SiO2 on (11-20) 4H-SiC, O atom (bonded to 1 H at 0.98 Å and 1 Si at 1.64 Å with an angle of 112°; bonded to the added H; 1.5 Å into the amorphous SiO2 from the interface) at an O vacancy with added H (charge -1; 0.8 Å into the amorphous SiO2 from the interface) in a stack
functional: r2SCAN ΔSCF on HSE06 geometries
remark: atoms' shifts narrowly missed their lab check; one small model of the interface; its carriers may lie in a trap of the stack's own; the passivant doesn't stay bonded at the defect
ΔE_B(O 1s) relative to the same atom in the defect-free system: -1.36 eV

amorphous indium-zinc oxide (5:1 In:Zn), O atom (of those within 4 Å) whose 1s level changes most at an O vacancy (charge 0)
functional: LAK ΔSCF on r2SCAN geometries
remark: not checked against measurements; a learned potential made the glass; most sites may ionize in a larger cell; some sites aren't minima in HSE06; some sites include a lasting rearrangement of the glass
O 1s core-level shift (CLS) from the mean O 1s binding energy of the defect-free film, averaged over the 8 sites with 3 In and 1 Zn nearest neighbours: 0.28 eV
ΔE_B(O 1s) relative to the O average in the defect-free film (mean of the 4 sites coordinated to 4 In): 0.19 eV

bare Co(0001), O atom (bonded to C, and to 2 Co of the surface) of intact adsorbed tBuCOOH, coverage 1.19 per nm²
functional: PBEsol ΔSCF on r2SCAN+rVV10 geometries
remark: not checked against measurements
core-level O 1s binding-energy shift (relative to O bonded to C in gaseous tBuCOOH, after adding the adsorbate-free surface's work function): -0.09 eV

amorphous Al2O3 on amorphous In3GaZn2O8, O atom (bonded to 1 H at 0.98 Å, 1 Zn at 1.97 Å, 1 Ga at 1.98 Å and 1 In at 2.45 Å; bonded to the added H; 1.6 Å into the amorphous In3GaZn2O8 from the interface) at an In vacancy with added 2 H (charge +1; 1.5 Å into the amorphous In3GaZn2O8 from the interface) in a stack
functional: r2SCAN ΔSCF on HSE06 geometries
remark: atoms' shifts narrowly missed their lab check; one small model of the interface; includes a wider rearrangement of the stack
ΔE_B(O 1s) relative to the same atom in the defect-free system: 2.33 eV

α-cristobalite SiO2(101) slab with single (Q3) silanols at a coverage of 4.9 nm⁻², O atom (in C5H15N2O3Sn; bonded to C and O) of the adsorbed product of the step O-SnMe(NMe2)2* + O3 → O-Sn(NMe2)2(OOOMe)* (earlier: SnMe(NMe2)3 binds at O-H and loses NMe2 as HNMe2), coverage = 0.61/nm2
functional: r2SCAN ΔSCF on r2SCAN+rVV10 geometries
remark: not checked against measurements; the product may have lower forms
O 1s binding energy shift relative to O bonded to O in gas-phase O3: -2.07 eV
O 1s core-level shift in the initial-state approximation (referenced to O bonded to O in gas-phase O3): -0.33 eV
final-state contribution to the O 1s core-level shift relative to O bonded to O in gas-phase O3: -1.74 eV

amorphous In-Ga-Zn oxide (In:Ga:Zn = 10:1:1), O atom (neighbours In at 2.12 Å (which has 5 O), In at 2.12 Å (4 O), In at 2.16 Å (5 O); 2.52 Å from the defect) at an O vacancy holding one H (charge +1; as H on metal; the missing O was bonded to 4 In; nearest metals In at 2.1 Å, In at 2.1 Å, In at 2.5 Å, In at 2.9 Å and Zn at 3.7 Å)
functional: r2SCAN ΔSCF
remark: not checked against measurements; a learned potential made the glass; without the cell's charged background, about 0.2 eV higher per unit of positive charge
ΔE_B(O 1s) with respect to the pristine-film O average: 0.19 eV

Mo(110)–monoclinic HfO2(010)–Mo(110) junction with O added at an areal density of 5.6 nm⁻², O atom (bonded to 3 Hf at 2.06 to 2.17 Å and 1 Mg at 2.28 Å; bonded to the added Mg; 4.4 Å into the monoclinic HfO2(010) from the electrode's outer plane) at Mg on Hf's site (3.2 Å into the monoclinic HfO2(010) from the electrode's outer plane) in a stack
functional: LAK ΔSCF on r2SCAN geometries
remark: atoms' shifts narrowly missed their lab check; one small model of the interface
ΔE_B(O 1s) relative to the same atom in the defect-free system: -0.66 eV

amorphous gallium-zinc oxide (5:1 Ga:Zn), O atom (of a hydroxyl; neighbours Ga at 2.06 Å (which has 6 O), Zn at 2.07 Å (4 O), Ga at 2.25 Å (5 O); H at 0.971 Å; 0.97 Å from the defect) at interstitial H (charge +1; as a hydroxyl; nearest metals Ga at 2.3 Å, Zn at 2.3 Å, Ga at 2.6 Å, Ga at 2.7 Å and Ga at 2.8 Å)
functional: r2SCAN ΔSCF
remark: a learned potential made the glass; includes a lasting rearrangement of the glass; without the cell's charged background, about 0.2 eV higher per unit of positive charge
ΔE_B(O 1s) with respect to the pristine-film O average: 1.14 eV

amorphous SiO2 film on amorphous InGaZnO4, O atom (bonded to 1 H at 1.01 Å, 2 In at 2.12 to 2.19 Å and 1 W at 2.37 Å; bonded to the added H and W; 6.0 Å into the amorphous InGaZnO4 from the other interface) at W on Ga's site with added H (charge +3; spin moment 1 μB; 6.8 Å into the amorphous InGaZnO4 from the interface) in a stack
functional: HSE06 ΔSCF
remark: atoms' shifts narrowly missed their lab check; one small model of the interface; the mean of any spin-split line; includes a wider rearrangement of the stack; an unsure alignment
O 1s BE shift (reference: mean peak position inside the amorphous InGaZnO4, defect absent): 1.93 eV

clean C54-TiSi2(001), O atom (in C3CoO3; bonded to C) of reacted Co(CO)3(NO) (split into C3CoO3 (on Si and Ti), N (on Si and Ti) and O (on Si and Ti)), coverage = 0.64/nm2
functional: r2SCAN ΔSCF on r2SCAN+rVV10 geometries
remark: not checked against measurements; the thin slab distorts; the surface is metastable, as it has a lower form; other products may be lower
O 1s binding energy shift relative to O bonded to C in gas-phase Co(CO)3(NO) (work function of the adsorbate-free surface added): -3.70 eV
O 1s BE shift, initial-state part (adsorbate-free surface WF added, reference: O bonded to C in gas-phase Co(CO)3(NO)): -0.99 eV
O 1s BE shift due to final-state effects, referenced to O bound to C in Co(CO)3(NO) vapor (WF of the adsorbate-free surface added to the BE): -2.71 eV

amorphous indium-gallium oxide (3:1 In:Ga), O atom (neighbours In at 2.12 Å (which has 5 O), In at 2.22 Å (6 O), In at 2.26 Å (6 O), In at 2.26 Å (6 O); 2.33 Å from the defect) at an O vacancy (charge +2; the missing O was bonded to 2 In and 1 Ga; nearest metals Ga at 2.3 Å, In at 2.5 Å, In at 2.5 Å, Ga at 2.6 Å and In at 2.9 Å)
functional: LAK ΔSCF on r2SCAN geometries
remark: not checked against measurements; a learned potential made the glass; without the cell's charged background, about 0.2 eV higher per unit of positive charge
ΔE_B(O 1s) with respect to the pristine-film O average: 0.59 eV

amorphous indium-gallium oxide (2:1 In:Ga), O atom (of a hydroxyl; neighbours In at 2.12 Å (which has 6 O), Ga at 2.17 Å (6 O), In at 2.52 Å (4 O); H at 0.972 Å; 0.97 Å from the defect) at interstitial H (charge -1; as a hydroxyl; nearest metals In at 2.5 Å, Ga at 2.7 Å, In at 2.8 Å, In at 2.8 Å and Ga at 2.9 Å)
functional: r2SCAN ΔSCF
remark: a learned potential made the glass; it may ionize in a larger cell; metals trap two of the electrons, and in HSE06 such forms are almost never as stable as charge +1; includes a lasting rearrangement of the glass; without the cell's charged background, about 0.2 eV higher per unit of positive charge
ΔE_B(O 1s) with respect to the pristine-film O average: 1.23 eV